[r²SCAN] ZrRh2 (C2/m): electrons per atom (filled shells, Zr 4d) = 2.9, band centre from the Fermi level (filled shells, Zr 4d) = -2.85 eV, electrons per atom (filled shells, Rh 4d) = 8.3, band centre from the Fermi level (filled shells, Rh 4d) = -2.60 eV
[r²SCAN] Hf4Zn3Ga (Pmmm): electrons per atom (filled shells, Ga 4p) = 2.6, band centre from the Fermi level (filled shells, Ga 4p) = -2.95 eV
[r²SCAN+rVV10] C15H15O2RuS (P-1): electrons per atom (filled shells, O 2p) = 4.5, band centre from the valence band top (filled shells, O 2p) = -6.20 eV, electrons per atom (filled shells, S 3p) = 3.8, band centre from the valence band top (filled shells, S 3p) = -4.15 eV
[r²SCAN] Tb5Ge3C (P63/mcm): electrons per atom (filled shells, Tb 5d) = 2.0, electrons per atom (filled shells, Ge 4s) = 1.4, band centre from the Fermi level (filled shells, Ge 4s) = -7.97 eV, electrons per atom (filled shells, Ge 4p) = 3.1, band centre from the Fermi level (filled shells, Ge 4p) = -1.72 eV, electrons per atom (filled shells, C 2p) = 3.2
[r²SCAN] BaRh2B2N (I4/mmm): electrons per atom (filled shells, N 2p) = 4.2, band centre from the Fermi level (filled shells, N 2p) = -4.79 eV
[r²SCAN] Pd4CuAu (P4/mmm): electrons per atom (filled shells, Pd 4d) = 9.4, band centre from the Fermi level (filled shells, Pd 4d) = -2.32 eV, electrons per atom (filled shells, Cu 3d) = 9.7, band centre from the Fermi level (filled shells, Cu 3d) = -2.04 eV, electrons per atom (filled shells, Au 5d) = 9.7, band centre from the Fermi level (filled shells, Au 5d) = -4.01 eV
[r²SCAN+rVV10] Y4ZrSb5 (I4/mmm): electrons per atom (filled shells, Y 4d) = 2.0, electrons per atom (filled shells, Zr 4d) = 2.9, band centre from the Fermi level (filled shells, Zr 4d) = -2.64 eV, electrons per atom (filled shells, Sb 5s) = 1.5, band centre from the Fermi level (filled shells, Sb 5s) = -9.56 eV, electrons per atom (filled shells, Sb 5p) = 3.9
[r²SCAN+rVV10] BaRhSb (P21/c): electrons per atom (filled shells, Sb 5p) = 3.9, band centre from the Fermi level (filled shells, Sb 5p) = -2.96 eV
[r²SCAN+U] Cs2KMnF6 (I4/mmm): electrons per atom (filled shells, F 2p) = 5.7, band centre from the valence band top (filled shells, F 2p) = -3.46 eV
[r²SCAN] Na5WO4N (Cmc21): electrons per atom (filled shells, W 5d) = 3.3, band centre from the valence band top (filled shells, W 5d) = -3.44 eV, electrons per atom (filled shells, O 2p) = 5.1, band centre from the valence band top (filled shells, O 2p) = -1.84 eV, electrons per atom (filled shells, N 2p) = 4.2, band centre from the valence band top (filled shells, N 2p) = -1.05 eV
[r²SCAN] TaMnAl (Imma): electrons per atom (filled shells, Ta 5d) = 4.1, band centre from the Fermi level (filled shells, Ta 5d) = -1.91 eV, electrons per atom (filled shells, Mn 3d) = 5.7, band centre from the Fermi level (filled shells, Mn 3d) = -2.87 eV, electrons per atom (filled shells, Al 3p) = 2.5, band centre from the Fermi level (filled shells, Al 3p) = -3.54 eV
[r²SCAN] Nb7Ru6B8 (P6/m): electrons per atom (filled shells, Nb 4d) = 4.1, band centre from the Fermi level (filled shells, Nb 4d) = -3.60 eV, electrons per atom (filled shells, Ru 4d) = 7.2, band centre from the Fermi level (filled shells, Ru 4d) = -3.32 eV, electrons per atom (filled shells, B 2p) = 2.5, band centre from the Fermi level (filled shells, B 2p) = -4.83 eV
[r²SCAN] ScZrSe3 (C2/m): electrons per atom (filled shells, Sc 3d) = 1.8, electrons per atom (filled shells, Zr 4d) = 2.8, electrons per atom (filled shells, Se 4p) = 4.6, band centre from the Fermi level (filled shells, Se 4p) = -3.95 eV
[r²SCAN] Y4AsP2 (Cmcm): electrons per atom (filled shells, Y 4d) = 2.1, electrons per atom (filled shells, As 4s) = 1.5, band centre from the Fermi level (filled shells, As 4s) = -11.12 eV, electrons per atom (filled shells, As 4p) = 4.0, band centre from the Fermi level (filled shells, As 4p) = -3.08 eV, electrons per atom (filled shells, P 3p) = 3.9
[r²SCAN] TiRhIrCu (F-43m): electrons per atom (filled shells, Ti 3d) = 2.7, band centre from the Fermi level (filled shells, Ti 3d) = -2.59 eV, electrons per atom (filled shells, Rh 4d) = 8.4, band centre from the Fermi level (filled shells, Rh 4d) = -2.61 eV, electrons per atom (filled shells, Ir 5d) = 8.1, band centre from the Fermi level (filled shells, Ir 5d) = -2.83 eV
[r²SCAN] Au2PdGa (Fmmm): electrons per atom (filled shells, Ga 4p) = 2.3, band centre from the Fermi level (filled shells, Ga 4p) = -4.43 eV
[r²SCAN] Li4Ge3SiO10 (P1): electrons per atom (filled shells, Ge 4s) = 0.6, band centre from the valence band top (filled shells, Ge 4s) = -7.27 eV, electrons per atom (filled shells, Ge 4p) = 1.0, band centre from the valence band top (filled shells, Ge 4p) = -3.88 eV, electrons per atom (filled shells, Si 3p) = 0.9, band centre from the valence band top (filled shells, Si 3p) = -3.87 eV
[r²SCAN] YRhGe2 (R-3m): electrons per atom (filled shells, Y 4d) = 2.2, band centre from the Fermi level (filled shells, Y 4d) = -2.76 eV, electrons per atom (filled shells, Rh 4d) = 8.4, band centre from the Fermi level (filled shells, Rh 4d) = -2.82 eV, electrons per atom (filled shells, Ge 4s) = 1.3, band centre from the Fermi level (filled shells, Ge 4s) = -9.11 eV
[r²SCAN+rVV10] Ba4Rh (Cmmm): electrons per atom (filled shells, Ba 5p) = 6.0, band centre from the Fermi level (filled shells, Ba 5p) = -14.18 eV, electrons per atom (filled shells, Rh 4d) = 9.1, band centre from the Fermi level (filled shells, Rh 4d) = -1.85 eV
[r²SCAN+rVV10] Ba3AcInS6 (R-3c): electrons per atom (filled shells, Ac 5f) = 0.5, band centre from the valence band top (filled shells, Ac 5f) = -2.17 eV, electrons per atom (filled shells, S 3p) = 5.0, band centre from the valence band top (filled shells, S 3p) = -1.26 eV
[r²SCAN+rVV10] Ag3Sn4Te8 (C2/m): electrons per atom (filled shells, Ag 4d) = 9.8, band centre from the Fermi level (filled shells, Ag 4d) = -4.29 eV, electrons per atom (filled shells, Sn 5s) = 1.6, band centre from the Fermi level (filled shells, Sn 5s) = -6.94 eV, electrons per atom (filled shells, Sn 5p) = 2.2, electrons per atom (filled shells, Te 5s) = 1.8
[r²SCAN] Sc2Co3Ga9 (C2/c): electrons per atom (filled shells, Sc 3d) = 2.0, band centre from the Fermi level (filled shells, Sc 3d) = -2.14 eV, electrons per atom (filled shells, Co 3d) = 8.0, band centre from the Fermi level (filled shells, Co 3d) = -1.54 eV, electrons per atom (filled shells, Ga 4s) = 1.0, band centre from the Fermi level (filled shells, Ga 4s) = -6.75 eV
[r²SCAN] La6FeNi2 (P21/c): electrons per atom (filled shells, Ni 3d) = 8.9, band centre from the Fermi level (filled shells, Ni 3d) = -1.91 eV
[r²SCAN] Ca2NiP2 (C2/m): electrons per atom (filled shells, Ni 3d) = 9.0, band centre from the Fermi level (filled shells, Ni 3d) = -1.94 eV, electrons per atom (filled shells, P 3p) = 4.4, band centre from the Fermi level (filled shells, P 3p) = -2.93 eV